Calculated properties

cristobalite-type boron arsenate, +1.5% (001) biaxial strain / DFT-PBEsol / perpendicular strain ε⊥ along the (001) normal -1.244 %
Zn3SiO5 [P4/nmm, no. 129], -0.5% (001) biaxial strain / DFT-PBE / perpendicular strain ε⊥ along the (001) normal 0.502 %